Computed values

formula & space group & system & theory & remark & result & experiment \\
\hline
rhombohedral ordered In$_{0.5}$Ga$_{0.5}$N & R3m & - & PBE & - & unit-cell edge length a 3.394 Å; length of lattice vector c 16.73 Å; density 6.342 g/cm3; ⟨d$_{NN}$⟩ 2.017 Å; shortest interatomic distance 1.942 Å & - \\
orthorhombic Ga1 Sb1 Sr1 Zr1(010) surface & Amm2 & d$_{slab}$ = 6.3 Å & PET-MAD-S 1.6 (machine-learned potential) & - & surface energy per unit area 1.0 J m⁻² & - \\
monoclinic Mo1 Te4 Zr1 & P2$_{1}$/m & point defect Ta$_{Zr}$, with 25% tantalum & r2SCAN & - & density of states within about 0.4 eV of the Fermi energy 0.375 states/eV per atom & - \\
orthorhombic Bi1 Sb1 Yb1 & Amm2 & - & PBEsol & doubtful & density of states within about 0.4 eV of the Fermi energy 0.360 states/eV per atom & - \\
HfTiO4 & P21 & (100) surface, 4.9 Å film & HSE06 & - & electron affinity (EA) 4.2 eV & - \\
CoWP & Pnma & - & PBE & - & density of states within about 0.4 eV of the Fermi energy 0.630 states/eV per atom & - \\
rocksalt PbSe(110) surface & Fm$\bar{3}$m & d$_{slab}$ = 11.0 Å & SCAN & - & electron affinity (EA) 4.4 eV & PbSe (Fm-3m): electron affinity 4.2 eV \\
tetragonal Co2 Cu1 S4 & I4$_{1}$/amd & - & PBE & - & unit-cell edge length a 6.702 Å; length of lattice vector c 9.478 Å & - \\
fluorite-type CoSi2 & Fm-3m & neutral Si vacancy, 24-atom cell, Si-rich & PBEsol & - & formation energy 2.9 eV & - \\
tetragonal Co2 Mo2 Ni1(110) surface & I4/mmm & d$_{slab}$ = 3.7 Å & LDA & - & WF 4.4 eV & - \\
orthorhombic ordered W$_{0.75}$Mo$_{0.25}$Se$_{2}$ & Pmm2 & point defect W$_{Se}$ (q = 0) (site 2 of 4), 24-atom supercell & GFN1-xTB (tight binding) & - & calculated largest gap near E$_{F}$ 0.394 eV; calculated occupied-unoccupied gap 0.000 eV & - \\
YRu2Si2 & I4/mmm & (100) surface, 8.3 Å film & PBEsol & doubtful: the average over energy may be far from the value at the Fermi level itself, and can even change the other way & density of states within about 0.2 eV of the Fermi energy 0.762 states/eV per atom & - \\
tetragonal Cu1 Ni1 & P4/nmm & - & PBE & - & N(E$_{F}$) 1.280 states/eV per atom; mean Fermi speed 2.271 10⁵ m/s; spin polarization near the Fermi level -66.70 %; maximum site-projected spin moment 0.432 μB & - \\
orthorhombic Mo2 Re1 S8 Ti1 & Pmm2 & point defect S$_{Mo}$ (q = 0) (site 2 of 2), 24-atom cell, chemical potentials of the pure elements & r2SCAN & doubtful: it includes the strain energy of another functional's geometry & formation energy 5.0 eV & - \\
HfTiSi2 & Pmn21 & (100) surface, 5.5 Å film & PBEsol & - & density of states within about 0.2 eV of the Fermi energy 0.534 states/eV per atom & - \\
rocksalt CsCl & Fm$\bar{3}$m & - & PBEsol & - & calculated largest gap near E$_{F}$ 4.877 eV; calculated occupied-unoccupied gap 4.877 eV & CsCl (Pm-3m): band gap 8.3 eV \\
tetragonal O2 Sn1 & P4$_{2}$/nmc & - & SevenNet-0 (machine-learned potential) & - & ΔH$_{f}$ -1.5 eV atom⁻¹ & O2 Sn1 (tetragonal, P42/mnm): formation enthalpy -577.6 kJ/mol (298.15 K) \\
MgZnSi2O6 & R3 & - & SevenNet-0 (machine-learned potential) & - & average volume per atom 9 Å^3/atom & - \\
tetragonal Ir1 K4 O4 & I4/m & point defect V$_{O}$ (q = 0), 36-atom cell, chemical potentials of the pure elements & r2SCAN+D3(BJ) & doubtful: it includes the strain energy of another functional's geometry & formation energy 4.2 eV & - \\
orthorhombic Hf1 Pd1 Si1(010) surface & Pnma & d$_{slab}$ = 9.7 Å & PBEsol & - & WF 4.5 eV & - \\
monoclinic ordered Ge$_{0.5}$Si$_{0.5}$O$_{2}$ & P2$_{1}$/c & point defect V$_{O}$ (q = 0) (next to 1 Ge and 2 Si), 36-atom supercell & PBEsol & - & mean outward relaxation of the nearest neighbours around the defect -0.035 Å; largest host-atom relaxation distance 0.308 Å & - \\
MgZnSSe & P3m1 & Sb substituting for S (next to 4 Zn), 1 in 12 & r2SCAN & doubtful: it includes the strain energy of another functional's geometry & substitution energy 3.0 eV & - \\
zincblende AlP & F$\bar{4}$3m & point defect Al$_{i}$ (q = 0), 32-atom supercell & r2SCAN & doubtful: the moment doesn't fit the electron count, so bands are partly filled on this k-mesh & total spin magnetic moment of the cell 0.778 μB; maximum site-projected spin moment 0.014 μB & - \\
monoclinic Co2 Cu1 & P2/m & - & r2SCAN+rVV10 & - & calculated electronic band gap 0.0 eV & - \\